Calculated properties

crystal, symmetry, system, functional, remark, result
MoO2Br2* → MoOBr2* + O* on Mo(110) precovered with 10.7 CO/nm², -, 1.12 nm² cell, optB88-vdW//rev-vdW-DF2, the same calculation in rev-vdW-DF2 missed its lab check on clean surfaces' barriers; it may split as it lands; the saddle has no imaginary mode on a rigid slab; further bonds break past the saddle, activation barrier from the adsorbed reactant 0.56 eV
a-InGaZnO (In:Ga:Zn = 2:3:1), -, "O atom (bonded to 1 In, 2 Ga and 1 Zn; 3.80 Å from the defect) at interstitial H (charge -1; as a hydroxyl; nearest metals Zn at 2.3 Å, Zn at 2.4 Å, In at 2.6 Å, Ga at 2.6 Å and Ga at 2.7 Å)", r2SCAN, "not checked against measurements; a learned potential made the glass; metals trap two of the electrons, and in HSE06 such forms are almost never as stable as charge +1; includes a lasting rearrangement of the glass; without the cell's charged background, about 0.2 eV higher per unit of positive charge; with the core hole its sign may differ", initial-state O 1s binding-energy shift (relative to its element's mean in the defect-free film) 0.37 eV; initial-state O 1s binding-energy shift (relative to the same atom without the defect) 0.04 eV
"fluorinated monoclinic HfO2(-111), with 18.3 F per nm²", -, "one impact of a neutral 25 eV Ar atom, incident at 75° from the normal, on a line that passes 0.66 Å from F 1.8 Å above the top and 1.29 Å from F 1.0 Å above the top, slab at 0 K, at the moment of the greatest force on the projectile", RPBE on r2SCAN geometries, "not checked against measurements; one trajectory, not a mean", potential energy (relative to the slab at rest and the projectile far away) 5.64 eV
TiN, Fm-3m, "dissolved Sn, rich limits set by the pure elements or spontaneous vacancies, ignoring other compounds", RPBE on r2SCAN geometries, the same calculation in r2SCAN missed its lab check, "equilibrium activation energy of diffusion by N vacancies, from its most stable site (Ti-rich) 5.26 eV; equilibrium activation energy of diffusion by N vacancies, from its most stable site (N-rich) 10.55 eV"
a-Rh35Ta65, -, melt-quenched, r2SCAN on PBEsol geometries, a learned potential made the glass, rough share of the projected density of states at the Fermi level (on Rh) 29 %; rough share of the projected density of states at the Fermi level (on Ta) 71 %
reaction Al(N(CH3)2)Cl2* → Al(N(CH3)2)Cl* + Cl* on Al/Cu-terminated η2-CuAl(001) (axes b < c < a), -, -, harmonic transition-state theory on rev-vdW-DF2, this method missed its lab check on barriers, "log10 of the forward rate constant in s⁻¹ (200 °C) 8.5; log10 of the forward rate constant in s⁻¹ (300 °C) 9.2; log10 of the forward rate constant in s⁻¹ (400 °C) 9.8; log10 of the backward rate constant in s⁻¹ (300 °C, per site at unit coverages) 8.9; log10 of the reaction probability per collision from the gas (300 °C) 0.0"
bare Ir(111) surface, -, "ordered monolayer of the phosphonic acid C6H7O3P (R-PO(OH)2 → RPO3H* + ½ H2, R = phenyl), 3.93 molecules per nm², 2 per cell", BEEF-vdW on rev-vdW-DF2 geometries, not checked against measurements, work function of the uncoated surface 5.73 eV
amorphous ternary oxide containing indium and gallium in a mole ratio of 3 to 1, -, "O atom (neighbours In at 2.06 Å (which has 6 O), In at 2.11 Å (6 O), In at 2.20 Å (6 O), In at 2.27 Å (5 O)), defect-free, quenched sample 5, 1 eV broadening, energy scale calibrated to ZnO's measured peak", r2SCAN with a full core hole, such values missed their lab check; a learned potential made the glass, onset of the O K-edge absorption (where the cross-section reaches 0.25 Mb) 532.03 eV; centroid of the O K-edge absorption (over 528 to 548 eV) 538.35 eV; peak energy of the O K-edge absorption (1st of 2 peaks) 534.0 eV; peak energy of the O K-edge absorption (2nd of 2 peaks) 537.0 eV
quartz (SiO2), P3221, "gallium–copper complex (Ga_Si–Cu_i), charge +1, spin 1/2, about C1 symmetry", HSE06, -, net spin on all the Cu atoms 0.77 electrons; net spin on all the Ga atoms 0.00 electrons; net spin on all the O atoms 0.23 electrons; net spin on all the Si atoms 0.01 electrons
zinc-blende InAs, F-43m, "Ni on In's site, neutral, 3 unpaired electrons, 1e20 defects/cm³", PBEsol (partly with r2SCAN force constants) + T-matrix and Boltzmann transport, "the same calculation in r2SCAN missed its lab check; leaves out scattering by the defect's spin or reorientation; the change in the bonds probably reaches beyond the atoms calculated; from a small supercell, whose images affect the defect strongly; the host's gap nearly or wholly closes in this functional; sensitive to a small gap between the defect's levels", reduction of the lattice thermal conductivity at 300 K 34 %; added thermal resistivity at 300 K 25 m K/kW
perovskite-structured KTaO3, -, "(111) film at +2% biaxial strain, space group Cm", r2SCAN+rVV10, not checked against measurements, strain energy relative to the stress-free cell 57.5 meV per formula unit; mean in-plane stress (positive if tensile) 7.0 GPa
4H-SiC, -, "titanium–carbon complex (Ti_Si–C_i), 4H polytype, charge +1, spin 1/2, on the quasi-cubic site of Si, about Cs symmetry, nucleus: Si with 4 C at 1.84 to 1.89 Å, 3.26 Å from the atom with the most spin, mean of 2 alike", DD-PBE0 on HSE06 geometries, this charge is never the stable one, net spin on the atom (in its Voronoi cell) 0.004 electrons
a 4-atom Rh cluster on bare monoclinic ZrO2(-111), -, "lowest form found, unreacted with the surface", HSE06+D3(BJ)//r2SCAN+rVV10, the same calculation in r2SCAN+rVV10 missed its lab check; rests on an intact structure that is metastable against reacting with the surface, binding energy per atom against isolated adatoms (positive if bound) 0.81 eV
"hydroxylated β-Ga2O3(010), with 5.8 terminal OH and 5.8 bridging OH per nm²", -, "C atom (in C4H10GaO3; bonded to 3 H and C) of the adsorbed product of the step O-GaEt2* + O3 → O-GaEt(CH2CH2-OOOH)* (earlier: GaEt3 binds at O-H and loses Et as C2H6), coverage 0.73 per nm²", r2SCAN on r2SCAN+rVV10 geometries, the product may have lower forms, "Bader charge of C (ground state) 0.03 e; Bader charge of C (with the core hole, counting its charge) -1.08 e; adsorbate's gain of Bader electrons with the core hole (which overstates the charge transfer) 0.12"
reaction SiH3CH3* → SiH2CH3* + H* on Si-terminated NiSi2(111) precovered with 5.2 CH3 per nm², -, 1.15 nm² cell, harmonic transition-state theory on RPBE//rev-vdW-DF2, "the reactant is unbound in this method, so this means little", log10 of the forward rate constant in s⁻¹ (200 °C) -0.8; log10 of the forward rate constant in s⁻¹ (300 °C) 1.3; log10 of the forward rate constant in s⁻¹ (400 °C) 2.9
individual Mn atom on an uncovered NiAl(110) substrate, -, -, transition-state theory on rev-vdW-DF2 with r2SCAN+rVV10's prefactor, the same calculation in r2SCAN+rVV10 missed its lab check on barriers, rate per path of hopping in the easiest direction (25 °C) 420000 s⁻¹; rate per path of hopping in the easiest direction (100 °C) 1.1e+07 s⁻¹; rate per path of hopping in the easiest direction (250 °C) 4.9e+08 s⁻¹; rate per path of hopping in the easiest direction (400 °C) 3.9e+09 s⁻¹
niobium interstitial in amorphous Ni50Ta50, -, "relaxed from the largest voids, mean over sites", r2SCAN, not checked against measurements; a learned potential made the glass; other atoms move most in some hops, solution energy at the easiest hop's saddle (against bulk Nb) 2.46 eV
C on O's site with added H near the interface of amorphous SiO2 on amorphous InGaZnO4 (model 2), -, 3.4 Å into the amorphous InGaZnO4 from interface 2, HSE06, one site in one model; this method missed its lab check, isotropic C-13 hyperfine coupling of the atom with the most spin (charge state 0) 71.0 MHz
ScAl3, Pm-3m, "free-standing 1.3 nm thick (110) film, 9 atomic layers, both faces Al-terminated, with 4.2 H atoms/nm² adsorbed in an ordered layer on the top face", PBEsol on rescaled r2SCAN geometries, this method missed its lab check on elements' work functions, work function (mean of the top and bottom faces) 4.07 eV
an As vacancy near the interface of Al2O3 on cation-terminated In0.5Ga0.5As(001), -, "4.9 Å into the In0.5Ga0.5As from interface 1, the upper cation-terminated (001) face of In0.5Ga0.5As against Al2O3, at a site bonded to 2 Ga + 2 In", TASK, one site in one model; includes a wider rearrangement of the stack; the same calculation in HSE06 missed its lab check, transition level above valence band of In0.5Ga0.5As (+1/-1) 0.57 eV
gaseous SiH3OOH, -, -, ωB97X-D3(BJ), -, dipole moment 1.45 D
ZnS, F-43m, "Cu on Zn's site at the intrinsic stacking fault on (111), charge -1", HSE06 on r2SCAN geometries, not checked against measurements, "segregation energy (on the site nearest the fault plane, negative if bound, from the side of the polar fault on which the guest's energy is lower) 0.030 eV; segregation energy (on the lowest site near the fault, negative if bound, from the side of the polar fault on which the guest's energy is lower) -0.004 eV"
Si(100)-(2×1) slab with one OH at the same end of every dimer in a row and one H at the opposite end, -, "O atom (in O2S; bonded to S, and to Si of the surface; one of 2 alike) of reacted SO2 (inserted into a surface Si-Si bond), coverage 0.85 per nm²", HSE06 ΔSCF on r2SCAN+rVV10 geometries, "its lab check passed, but had no case like this; the surface is metastable, as it has a lower form; other products may be lower", "core-level O 1s binding energy (from the vacuum level of the adsorbate-free surface, calibrated to one measured line) 536.59 eV"
amorphous In-Ga oxide (In:Ga = 1:5), -, "O atom (bonded to 1 In and 2 Ga; 3.33 Å from the defect) at an O vacancy (charge 0; the missing O was bonded to 1 In and 2 Ga; nearest metals Ga at 1.4 Å, In at 1.7 Å, Ga at 2.6 Å, Ga at 3.5 Å and Ga at 3.5 Å)", r2SCAN, such values missed their lab check; a learned potential made the glass; includes a lasting rearrangement of the glass, quadrupole coupling C_Q of ¹⁷O 5.95 MHz; field-gradient asymmetry η 0.21